Relaxed structures from a DFT study of the gas-phase abstraction ScBr3 + GeH3 → ScBr2 + GeH3Br

They can include metastable forms and fragments. Learned potentials proposed many of the starting structures.

The reactants' complex (3 Br, 1 Ge, 3 H and 1 Sc atoms, doublet), relaxed in ωB97X-D3(BJ):
8
pbc="F F F"
Sc -0.169 -0.154 -1.604
Br -1.887 -1.817 -1.17
Br 2.168 -0.817 -1.66
Br -0.761 2.202 -1.63
Ge 0.133 0.121 1.243
H 1.228 1.177 1.401
H 0.537 -1.281 1.7
H -1.249 0.567 1.72
